DFT results

crystal  case  method  d(H–Ge) at the TS (bond formed) [Å]  d(Si–H) at the TS (bond cleaved) [Å]  lower limit of the transition-state imaginary frequency [cm⁻¹]
otherwise bare Ge(001)-(2×1) strained +1.5% in plane  reaction SiH2* → SiH* + H* (decomposition of an adsorbed fragment; the group's H moves to a surface Ge atom that is bonded to its site) bridging neighbouring atoms of two dimers in one row (Ge and Ge), periodic surface cell, 2.64 nm²  r²SCAN+rVV10  1.65  2.13  530